First-principles data

Q: What does r2SCAN+rVV10 give for Sb on the S site (next to 3 Re) in SnReS4 (P-6m2, hexagonal) (substituted fraction x = 1/16) (remark: doubtful: it includes the strain energy of another functional's geometry)?
A: The energy of substitution is 0.5 eV.

Task: estimate the PBE result for neutral Sr on the Cs site in CsSr2AsCl2 (P-6m2, hexagonal) (24-atom cell, μi = μi(pure element)) (remark: doubtful: it includes the strain energy of another functional's geometry).
Answer: ΔEf 1.5 eV

Q: What does LDA give for a two-dimensional crystal of CuSnO2 (P4mm, tetragonal) (2L) (remark: doubtful)?
A: The energy of cleavage is 0.5 J m⁻².

Task: estimate the PBE0 result for Al13In2GeP12As4 (P1, triclinic) (remark: doubtful).
Answer: maximum spin magnetic moment on a single atom 0.000 μB

Q: What does LDA give for Al12Sb3PAs8 (Cm)?
A: The mh* (harmonic average over directions) is 0.218 m0.

Q: What does PBEsol give for Ge on the C site in Sr2Sc2CAs2 (P-6m2, hexagonal) (substituted fraction x = 1/4)?
A: The near-Fermi-level density of states (DOS, window half-width ≈ 0.4 eV) is 0.444 states/eV per atom.

Q: What does r²SCAN give for Al substituting for Ge in LaAuGe (P63mc) (25% Al)?
A: The lattice parameter along the a axis is 4.479 Å, the c is 8.333 Å, the average distance from the dopant site to its 3 nearest neighbors is 2.593 Å and the ΔV_atom/V_atom is 1.186 %.

Task: estimate the r²SCAN result for Ge on the Ga site (site 2 of 3) in InGaN2 (Cm, monoclinic) (substituted fraction x = 1/9).
Answer: lattice parameter along the a axis 12.51 Å, lattice parameter b 3.350 Å, c 7.960 Å, average distance from the dopant site to its 4 nearest neighbors 1.918 Å and ΔV_atom/V_atom 0.563 %

Task: estimate the PBE result for the WMoN2 (11-20) surface (P3m1, trigonal) (thickness t = 7.3 Å).
Answer: near-Fermi-level density of states (DOS, window half-width ≈ 0.2 eV) 0.474 states/eV per atom

Task: estimate the PBEsol result for Hf5ZrCN5 (Cm).
Answer: formation energy per atom -1.9 eV per atom

Q: What does PBE+D3(BJ) give for Si2SeS3 (Cm, monoclinic)?
A: The average distance from Se to its 2 nearest neighbors is 2.285 Å and the average distance from S to its 2 nearest neighbors is 2.149 Å.

Task: estimate the PBEsol result for a neutral vacant P site in InSnPBr (R3m, rhombohedral) (28-atom cell, μi = μi(pure element)).
Answer: ΔEf 0.4 eV

Q: What does PBE give for TiAlO3 (R3c, rhombohedral)?
A: The total magnetic moment per atom is 0.2 μ_B/atom.

Task: estimate the r²SCAN result for a two-dimensional crystal of In3AlGa2Se4Te2 (remark: doubtful).
Answer: E_vac − E_CBM 3.8 eV

Task: estimate the PBEsol result for Sc2GeSiO7 (Cm, monoclinic).
Answer: ε(0) 12

Q: What does r²SCAN give for diiron boride (Fe2B) (I4/mcm, tetragonal)?
A: The total magnetic moment per atom is 1.5 μ_B/atom.
Experimentally, it has a saturation moment per atom of 1.27 μB (extrapolated to 0 K).

Task: estimate the r²SCAN result for Cd3ZnS4 (Cm, monoclinic).
Answer: mh* (harmonic average over directions) 0.428 m0

Task: estimate the PET-OMat-S (machine-learned potential) result for CdSnSb2 (R3m, rhombohedral) (remark: without LO-TO splitting).
Answer: ω_max(Γ) 173 1/cm

Task: estimate the r²SCAN result for the (11-20) surface of Ga5P4As (R3m) (3.9 Å film).
Answer: VBM depth below vacuum 5.7 eV

Q: What does r²SCAN give for the (010) surface of lanthanum tantalate (LaTaO4) (P2/c, monoclinic) (thickness t = 11.3 Å)?
A: The VBM depth below vacuum is 7.0 eV.

Q: What does HSE06 give for a neutral vacant Al site (site 2 of 3) in In3Al3As2Sb4 (P3m1, trigonal) (48-atom simulation cell) (remark: doubtful)?
A: The total magnetic moment per cell is 0.500 μB and the maximum spin magnetic moment on a single atom is 0.059 μB.

Q: What does PET-OMAD-S (machine-learned potential) give for Cd2SeS (Cm)?
A: The Debye temperature from elastic constants is 193.8 K.

Task: estimate the optB88-vdW result for Pt2CuAl (P4/mmm).
Answer: near-Fermi-level density of states (DOS, window half-width ≈ 0.4 eV) 0.206 states/eV per atom

Q: What does HSE06@PBE give for a neutral vacant O site (next to 1 Ge, 1 Si and 1 Sn) in SnGeSi2O8 (Cmmm, orthorhombic) (24-atom simulation cell)?
A: The computed widest gap in the density of states around EF is 3.296 eV and the computed E_gap (HOMO-LUMO) is 3.296 eV.